Computed values

r2SCAN gives monoclinic Co3Pd3V4 (space group Pm) a density of states within about 0.4 eV of the Fermi level of 0.944 states/eV per atom, a spin polarisation near the Fermi level of -3.10 % and a largest spin moment on one atom of 1.420 μB.
HSE03 predicts that SnPt2STe4Se (space group Cm) (remark: doubtful: it includes the strain energy of another functional's geometry) has an energy of mixing from SnPt2SSe5 and SnPt2STe5 in the Cm structure of -6.042 meV/atom.
PBEsol+U predicts that a (110)-oriented monoclinic Ca2O7V2 surface (space group C2/m) (5.6 Å thick) has an electron affinity of 2.9 eV.
PBEsol gives S substituting for O (3-fold site) in Gd7O12 (space group R-3) (1 in 24) a mean distance from the doped site to its 3 nearest neighbours of 1.555 Å and a change in volume per atom of 5.958 %.
BLYP gives a (110)-oriented cubic H6OsSr2 surface (space group Fm-3m) (10.7 Å thick) (remark: doubtful: it includes the strain energy of another functional's geometry) a surface energy of 0.6 J/m2.
r2SCAN predicts that monoclinic Ba3O13V4 (space group C2/c) has a calculated widest gap near the Fermi level of 3.382 eV and a calculated gap between filled and empty levels of 3.382 eV.
sX-LDA gives Pt3Al (space group I4/mcm) a density of states within about 0.4 eV of the Fermi level of 0.405 states/eV per atom.
r2SCAN predicts that La2BiO2 (space group I4/mmm) has a density of states within about 0.4 eV of the Fermi level of 0.166 states/eV per atom.